Calculated properties

Q: What does r2SCAN meta-GGA give for Ta3W2C5 (#71) (-1% biaxial strain parallel to (001))?
A: The electronic DOS in a window of about ±0.2 eV centered on the Fermi energy is 0.361 states/eV per atom.

Task: estimate the DFT (PBE) result for TiNbO4 (#119) (+2.4% biaxial strain parallel to (001)).
Answer: electronic DOS in a window of about ±0.2 eV centered on the Fermi energy 0.573 states/eV per atom, spin polarization near E_F 62.66 %, largest atomic spin magnetic moment 0.425 Bohr magnetons, strain energy 11.96 meV per atom and mean in-plane stress (negative in compression) 6.570 GPa

When Ni (Fm-3m) is measured, the ordered moment is 0.6 μB (fcc, for Ni, 0 K, neutron diffraction).
Q: What does RPBE give for face-centered cubic nickel?
A: The electronic DOS in a window of about ±0.2 eV centered on the Fermi energy is 1.781 states/eV per atom, the average electron speed at the Fermi level is 2.725 10⁵ m/s, the spin polarization near E_F is -80.15 % and the largest atomic spin magnetic moment is 0.643 Bohr magnetons.

Q: What does DFT (PBE) give for SrZn2 (#227)?
A: The electronic DOS in a window of about ±0.2 eV centered on the Fermi energy is 0.722 states/eV per atom.

Task: estimate the DFT (PBEsol) result for VTiSi2 (#65) (-1.5% [001] uniaxial strain).
Answer: electronic DOS in a window of about ±0.2 eV centered on the Fermi energy 0.628 states/eV per atom, average electron speed at the Fermi level 3.328 10⁵ m/s, strain energy 1.660 meV per atom and applied uniaxial stress (σ > 0 for tension) -2.759 GPa

Q: What does TPSS give for PtCo3Ge2Si2 (#6) (+2% [001] uniaxial strain)?
A: The electronic DOS in a window of about ±0.2 eV centered on the Fermi energy is 0.345 states/eV per atom.

Q: What does vdW-DF-C09 give for Co2Mn (#140)?
A: The electronic DOS in a window of about ±0.2 eV centered on the Fermi energy is 1.172 states/eV per atom, the spin polarization near E_F is 10.65 % and the largest atomic spin magnetic moment is 1.109 Bohr magnetons.

Task: estimate the PW91 result for HfZrTiN3 (#156) (-0.75% biaxial strain parallel to (0001)).
Answer: electronic DOS in a window of about ±0.2 eV centered on the Fermi energy 0.349 states/eV per atom

Q: What does DFT (PBE) give for TbNiSi2 (#63) (at the lattice parameters of LaNiSi2)?
A: The electronic DOS in a window of about ±0.2 eV centered on the Fermi energy is 1.452 states/eV per atom, the spin polarization near E_F is -69.80 % and the largest atomic spin magnetic moment is 5.721 Bohr magnetons.

Task: estimate the r2SCAN meta-GGA result for Ge3Pb2C3 (#156).
Answer: electronic DOS in a window of about ±0.2 eV centered on the Fermi energy 0.187 states/eV per atom

Q: What does r2SCAN meta-GGA give for TaVSe5 (#107) (at p = 1 GPa)?
A: The electronic DOS in a window of about ±0.2 eV centered on the Fermi energy is 0.618 states/eV per atom.

Q: What does PBEsol+SOC give for ordered Sn0.5Ge0.5 (#8)?
A: The electronic DOS in a window of about ±0.2 eV centered on the Fermi energy is 0.434 states/eV per atom.

Q: What does LAK give for FeB-type HfSi (Pnma) (+2% uniaxial strain along [100], other dimensions held)?
A: The electronic DOS in a window of about ±0.2 eV centered on the Fermi energy is 0.204 states/eV per atom.

Q: What does DFT (PBE) give for WC-type MoN (P-6m2) (+1% uniaxial strain along [1-100])?
A: The electronic DOS in a window of about ±0.2 eV centered on the Fermi energy is 0.563 states/eV per atom, the average electron speed at the Fermi level is 6.073 10⁵ m/s, the strain energy is 1.580 meV per atom and the applied uniaxial stress (σ > 0 for tension) is 5.080 GPa.

Q: What does WC give for bismuth monotelluride (#166)?
A: The electronic DOS in a window of about ±0.2 eV centered on the Fermi energy is 0.670 states/eV per atom.

Q: What does r2SCAN meta-GGA give for LaPb3 (#221) (remark: doubtful)?
A: The electronic DOS in a window of about ±0.2 eV centered on the Fermi energy is 0.637 states/eV per atom and the average electron speed at the Fermi level is 5.450 10⁵ m/s.